DFT results

Calculations on MgBe4SSe4 (space group R3m) (+2% biaxial strain in the (10-10) plane) with hybrid DFT (HSE06) yield a calculated band gap of 2.9 eV. Calculations on Ru2Si3 (space group P-4c2) (on the lattice of Pt2Si3) with SCAN+rVV10 yield a calculated band gap of 0.2 eV. As measured, unstrained Ru2Si3 (tetragonal (high-temperature), P-4c2) has a band gap of 0.44 eV (high-temperature phase, from resistivity, resistivity vs temperature). Calculations on Cu2SiS2Se (space group Imm2) with TASK yield a calculated band gap of 0.8 eV. Calculations on NbRu4Al intermetallic (space group F-43m) with MS-PBEl yield a calculated band gap of 0.0 eV.